Simulation summary

1. MeOH adsorbed on fluorinated rutile GeO2(110), with 5.6 terminal F and 5.6 bridging F per nm², coverage 0.93 per nm², intact: RPBE-D3//r2SCAN+rVV10 (remark: not checked against measurements; the gap nearly closes, so it's sensitive to the cell and method; depends on the slab's thickness) adsorption energy (negative if bound) -0.35 eV
2. Al(CH₃)₃ on RuAl(100), Al termination, precovered with 3.1 (Cp) per nm², 1.61 nm² cell: rev-vdW-DF2 (remark: this method missed its lab check on clean surfaces) adsorption energy (negative if bound) -0.66 eV
3. EtOH adsorbed on Si(100)-(2×1), with one Br on each dimer atom, coverage 0.85 per nm², intact: RPBE-D3//r2SCAN+rVV10 (remark: not checked against measurements) adsorption energy (negative if bound) -0.27 eV
4. Rh(C₂H₄)₂(acac) on Rh(111) with 10.2 H atoms nm⁻² preadsorbed, 1.57 nm² cell, acac: acetylacetonate: optB88-vdW//rev-vdW-DF2 (remark: the same calculation in rev-vdW-DF2 missed its lab check on clean surfaces) adsorption energy (negative if bound) -2.17 eV
5. N₂ on Ir(111) with 1.9 hfac nm⁻² preadsorbed, 1.61 nm² cell, hfac: hexafluoroacetylacetonate: rev-vdW-DF2 (remark: this method missed its lab check on clean surfaces) adsorption energy (negative if bound) -0.46 eV
6. ClF3 adsorbed on Ge(100)-(2×1), with one OH and one H on each dimer, and every OH on the same side of the row, coverage 0.78 per nm², intact: rev-vdW-DF2//r2SCAN+rVV10 (remark: not checked against measurements; at best metastable, as a reacted form is lower in r2SCAN+rVV10) adsorption energy (negative if bound) -0.96 eV
7. SF₆ adsorbate on a bare hexagonal La₂O₃(0001) slab, coverage 0.83 per nm², intact: r2SCAN+rVV10 (remark: not checked against measurements; at best metastable, as a reacted form is lower in r2SCAN+rVV10) adsorption energy (negative if bound) -0.31 eV
8. HN(CH₃)₂ adsorbed on the Al/Cu-terminated (101) surface of θ-CuAl₂: RPBE//rev-vdW-DF2 (remark: the same calculation in rev-vdW-DF2 missed its lab check) adsorption energy (negative if bound) -0.45 eV, formation energy (against CH4(g), NH3(g) and H2(g)) 1.74 eV
9. N2O adsorbed on Ru(0001) precovered with 1.9 chd per nm², 1.59 nm² cell, chd: 1,3-cyclohexadiene: optB88-vdW//rev-vdW-DF2 (remark: the same calculation in rev-vdW-DF2 missed its lab check on clean surfaces) adsorption energy (negative if bound) -1.53 eV
10. Si₂Cl₆/MoSi₂(112) adsorption system (tetragonal phase, Si-terminated, 16.9 Si/nm² preadsorbed), 1.24 nm² cell: r2SCAN+rVV10//rev-vdW-DF2 (remark: the same calculation in rev-vdW-DF2 missed its lab check on clean surfaces; the surface itself rearranges; the layer rearranges into a lower form than its reference; the layer has a lower arrangement that the search missed) adsorption energy (negative if bound) -0.68 eV, change in adsorption energy from the clean surface (positive if weaker) -0.08 eV
11. PH₃ adsorbed on tetragonal SrTiO₃(001) with a hydroxylated SrO termination carrying 3.3 OH shared between two Sr atoms and 3.3 lattice OH per square nanometre, coverage 0.83 per nm², intact: r2SCAN+rVV10 (remark: not checked against measurements; the real surface's reconstruction is left out; the surface is metastable, as it has a lower form) adsorption energy (negative if bound) -0.42 eV